DFT results

RPBE//r2SCAN+rVV10 predicts that the reaction Zr* + 4 F* + CH4(g) → ZrF3(CH3)(g) + HF(g) at the added Zr atom (originally bonded to 6 F) on β-ZrF4(100) decorated with a single ZrF4 unit (1.54 nm² supercell) (remark: r2SCAN+rVV10 missed its lab check on which materials etch) has a ΔE_overall per atom removed of 2.11 eV. rev-vdW-DF2//r2SCAN+rVV10 gives the reaction Hf* + 4 F* + 2 SiH4(g) → Hf vacancy + HfH2F2(g) + 2 SiH3F(g) at a top Hf atom (originally bonded to 5 F and 1 O) on F-covered amorphous HfO2 (6.7 F atoms/nm²) (1.19 nm² supercell) (remark: r2SCAN+rVV10 missed its lab check on which materials etch; one patch of a glass that a learned potential made; the surface is metastable, as it has a lower form) a ΔE_overall per atom removed of 5.58 eV. rev-vdW-DF2//r2SCAN+rVV10 gives the reaction Mg* + 2 Cl* + en(g) → Mg vacancy + MgCl2(en)(g) (en = ethylenediamine) at a top Mg atom (originally bonded to 5 Cl) on MgCl2(10-14) (1.56 nm² cell) (remark: not checked against measurements) a ΔE_overall per atom removed of 0.96 eV. ωB97M-V//r2SCAN+rVV10 gives the reaction Hf* + 4 F* + CO(g) → Hf vacancy + HfF4(CO)(g) at a top Hf atom (originally bonded to 6 F) on glassy HfF4 (1.39 nm² supercell) (remark: not checked against measurements; one site of one small amorphous model) a ΔE_overall per atom removed of 2.74 eV.